Within MS-PBEl, ZrMoCo4 (F-43m, no. 216) (remark: doubtful: a missing or small moment may come from starting with too little spin, or none) is found to have an energy of formation of -0.03 eV per atom.